slab model of the tetragonal Hf₀.₅Zr₀.₅O₂ (110) surface (P42/nmc, free-standing, 8 cation layers), 3.6 x 3.6 x 5.2 Å reference cell for hkl, interleaved Hf and Zr planes, uncovered surfaces / HSE06 on r²SCAN+rVV10 geometries (remark: not checked against measurements; it may have no barrier to the lower form; only metastable; the k-mesh can miss a band edge) / mean ionization potential (IP) of the top and bottom surfaces: 8.12 eV / mean of the top- and bottom-surface EAs: 3.04 eV / calculated energy gap (counting any surface states): 5.09 eV